First-principles data

As2Ge2Te5 [P-3m1], (0001) face by r²SCAN+rVV10 => electron affinity (semilocal DFT) 4.36 eV, semilocal IP 4.58 eV
AgAlCd2S4 [I-42m], (101) face by r2SCAN => electron affinity (semilocal DFT) 4.41 eV, semilocal IP 6.20 eV
ordered As2Te0.75S2.25 [P-1], (011) face by r²SCAN+rVV10 => electron affinity (semilocal DFT) 4.93 eV, semilocal IP 5.56 eV
lead sesquioxide (Pb2O3) [P21/c], (100) face by r²SCAN+rVV10 => electron affinity (semilocal DFT) 4.18 eV, semilocal IP 5.60 eV
CrO6Ta2 [P42/mnm], (110) face by r²SCAN+rVV10 (remark: the crystal distorts in a learned potential) => electron affinity (semilocal DFT) 4.29 eV, semilocal IP 4.57 eV
spinel CdS4Y2 [Fd-3m], (100) face by r²SCAN+rVV10 => electron affinity (semilocal DFT) 4.42 eV, semilocal IP 5.96 eV
Cd2V2O7 [C2/m], (110) surface by r2SCAN => electron affinity (semilocal DFT) 4.45 eV, semilocal IP 7.43 eV
Br2FHo [P63/mmc], (0001) face by r²SCAN+rVV10 (remark: 4f levels left out) => electron affinity (semilocal DFT) 3.30 eV, semilocal IP 7.55 eV